First-principles data

LaTi₂In₃ (space group P4/mmm, #123), at the lattice parameters of LaSc₂In₃ by r2SCAN -> mean distance to the nearest neighbour 3.094 Å, mean distance from the Ti site to its 14 nearest neighbours 3.289 Å
YHOSe (space group P21/m), -3% biaxial strain in the (001) plane by WC -> theoretical band gap 1.83 eV
Sc₄SbGaN₂ (space group P-6m2, #187) by LDA -> density of states within about 0.2 eV of the Fermi level 0.454 states/eV per atom
NaSr₂LaSe₄ (space group P2/m, #10), -1.5% (001) biaxial strain, out-of-plane dimension fixed by r2SCAN -> energy relative to the unstrained cell 4.331 meV/atom, mean in-plane stress, positive in tension -1.624 GPa